Task: estimate the GGA-PBEsol result for ScCN2F (Cmcm).
Answer: incompressibility 74 GPa

Q: What does PET-OMAD-S (machine-learned potential) give for CuYGe (P63mc)?
A: The incompressibility is 90 GPa.